With GW (G₀W₀@r²SCAN), we obtain for La2Si3O9 [P63/m, hexagonal] a Z_VBM of 0.79 and a quasiparticle renormalization factor Z at the CBM of 0.84.

Calculations on HgZn2O3 [Fdd2, orthorhombic] with GW (G₀W₀@HSE06) yield a Z_VBM of 0.74 and a quasiparticle renormalization factor Z at the CBM of 0.80.

With GW (G₀W₀@HSE06), we obtain for AuSbO3 [C2/m, monoclinic] a Z_VBM of 0.80 and a quasiparticle renormalization factor Z at the CBM of 0.82.

With GW (G₀W₀@r²SCAN), we obtain for AgInS2 [Pna21] a Z_VBM of 0.75 and a quasiparticle renormalization factor Z at the CBM of 0.79.